r2SCAN predicts that tetragonal Nb2 Pd12 V1 (I4/m, no. 87) has a density of states N(E) averaged over approximately EF ± 0.4 eV of 0.808 states/eV per atom.